AgAu2Al in Cm, #8
functional: r2SCAN
atomic volume: 16.7 Å3/atom

Ag2HgSiTe2Se2 in Pc, #7
functional: r2SCANh+SOC
atomic volume: 28.3 Å3/atom